First-principles data

According to DFT (r2SCAN), interstitial N (N_i) diffusion in zircon-type hafnium orthosilicate (path: the lowest for long-range travel, charge +3) (remark: not checked against measurements) has a migration barrier at a hydrostatic volume change of -1.5% of 2.467 eV, a migration barrier at a hydrostatic volume change of +1.5% of 2.382 eV, a migration barrier at -2% biaxial strain in the (001) plane of 2.400 eV, a migration barrier at +2% biaxial strain in the (001) plane of 2.464 eV, a migration barrier at -1% strain under uniaxial stress along [100] in the most favourable orientation of 2.384 eV and a migration barrier at +1% strain under uniaxial stress along [100] in the most favourable orientation of 2.397 eV.
At the RPBE + Boltzmann transport level, LuCu2 (Imma) (remark: the same calculation in r2SCAN missed its lab check) shows a phonon-limited resistivity at 373 K (along a) of 14.8 μΩ cm, a phonon-limited resistivity at 373 K (along b) of 25.4 μΩ cm, a phonon-limited resistivity at 373 K (along c) of 29.2 μΩ cm and a phonon-limited resistivity at 373 K (averaged over directions) of 21.3 μΩ cm.
According to r²SCAN + Landauer transport, Zn at the symmetric (11-21)[1-100] tilt GB in Ru (hcp) (substituting for Ru, 1.19 solute atoms per nm²) (remark: this method missed its lab check on pure metals' clean boundaries; may not be converged) has a specific resistance added to the clean boundary's of 0.088 fΩ m², a specific resistance of 0.484 fΩ m², a mean electron reflection probability of 43.1 % and a Landauer conductance per area of 0.8905 ×10¹⁵ S/m².
At the hybrid DFT (HSE06) level, the Ge–Hf complex (Ge_Si–Hf_Si) in β-silicon nitride (P63/m) (charge -1, spin 1/2, about C1 symmetry, nucleus: Si with 4 N at 1.65 to 1.75 Å, 3.06 Å from the atom with the most spin) (remark: this charge is never the stable one) shows a net spin on the atom (in its Voronoi cell) of 0.014 electrons, a net s spin on the atom (in its PAW sphere) of 0.006 electrons, a net p spin on the atom (in its PAW sphere) of 0.008 electrons and a net d spin on the atom (in its PAW sphere) of 0.001 electrons.
According to hybrid DFT (HSE06), the Al–Cl complex (Al_Zr–Cl_O) in monoclinic zirconium oxide (P21/c) (charge -1, spin 1/2, on the O site with 3 Zr at a mean 2.09 Å, about C1 symmetry, nucleus: Zr with 7 O at 2.03 to 2.33 Å, 3.96 Å from the atom with the most spin) has a net spin on the atom (in its Voronoi cell) of 0.023 electrons, a net s spin on the atom (in its PAW sphere) of 0.002 electrons and a net d spin on the atom (in its PAW sphere) of 0.019 electrons.
At the PBEsol ΔSCF on r²SCAN+rVV10 geometries level, a Cl atom (in ClF2; bonded to 2 F, and to O of the surface) of reacted ClF3 (split into ClF2 (on O) and F (on Hf)) on fluorinated m-HfO2(001) with 7.6 bridging F/nm² (coverage 0.95 per nm²) (remark: its lab check passed, but had no case like this; one of several forms of this termination; the surface is metastable, as it has a lower form; other products may be lower; less sure, as electrons probably drifted into a level that the hole pulls down) shows a core-level Cl 2p3/2 binding energy (from the vacuum level of the adsorbate-free surface, calibrated to one measured line) of 209.92 eV.
At the DFT (PBEsol) level, the N–vacancy complex (N_i–V_Ca) in Al2Ca (Fd-3m) (remark: not checked against measurements; a host atom left its site as it relaxed) shows a formation energy relative to that of N's most stable site (extreme Al-rich limit, where a native defect costs no energy) of 0.91 eV, a formation energy relative to that of N's most stable site (extreme Ca-rich limit, where a native defect costs no energy) of 2.92 eV and a formation energy relative to that of N's most stable site (chemical potentials midway between their two extremes) of 1.92 eV.
According to optB88-vdW on rev-vdW-DF2 geometries, an ordered monolayer of the amine C4H11N (R-NH2 → RNH2*, R = butyl) on clean platinum (111) surface (4.28 molecules per nm², 2 per cell) (remark: not checked against measurements) has a reaction energy per molecule (from the uncoated surface and the gas, negative if favourable) of -1.39 eV.
At the PBEsol on r²SCAN geometries level, the recoil ejection of GeCl from the surface of Si0.5Ge0.5(100)-(2×1):Cl surface with one Cl bonded to each dimer atom (kick 50° from the outward normal at a random open azimuth to the group GeCl as a whole, which has 2 Ge-Ge and 1 Ge-Si bonds to the surface and whose Ge lies 2.05 Å below the highest atom, 1.22 nm² cell at 0 K) (remark: not checked against measurements) shows a frozen-atom removal energy (to take neutral GeCl far away with every atom frozen) of 5.00 eV.
At the r²SCAN+rVV10 level, 2H-WSe2 (monolayer, free-standing), defect: OH2_Se (remark: depends on the cell's size; the same atoms are lower as another defect; such values missed their lab check) shows a transition level above valence band (0/-1) of 1.90 eV, a transition level below conduction band (0/-1) of -0.19 eV and a transition level relative to the vacuum level (0/-1) of -3.45 eV.
According to DFT (r2SCAN), ruthenium monosilicide (RuSi) (Pm-3m) (under a constant hydrostatic pressure of 4 GPa, in shear on (110) along [001], other stresses relaxed, stress and strain counted from the hydrostatic state) (remark: past the first instability in r2SCAN) has a strain normal to the plane (at 14% shear strain) of 2.0 %, a strain normal to the plane (at 17.5% shear strain) of 3.2 %, a strain normal to the plane (at 21% shear strain) of 4.5 %, a strain normal to the plane (at 24.5% shear strain) of 5.9 %, a strain normal to the plane (at 28% shear strain) of 7.3 % and a strain normal to the plane (at 31.5% shear strain) of 8.6 %.
According to DFT (r2SCAN), IrAl3 (P63/mmc) (Na3As-type structure, in tension along [2-1-10], other stresses relaxed) (remark: past the first instability in r2SCAN) has a volume change (at 5% tensile strain) of 2.1 %, a volume change (at 7.5% tensile strain) of 3.6 %, a volume change (at 10% tensile strain) of 5.2 %, a volume change (at 12.5% tensile strain) of 7.0 %, a volume change (at 15% tensile strain) of 8.7 % and a volume change (at 17.5% tensile strain) of 10.4 %.